r2SCAN predicts that MgRhY4 (F-43m) has a net magnetization of 0.10 μ_B/atom. r2SCAN gives Y5In2Ge (I4/mcm) a net magnetization of 0.12 μ_B/atom. r2SCAN+rVV10 predicts that Mn2Te6Tl3V (C2/m) has a net magnetization of 0.87 μ_B/atom. r2SCAN+rVV10 gives As5La8Si (I-4) a net magnetization of 0.00 μ_B/atom.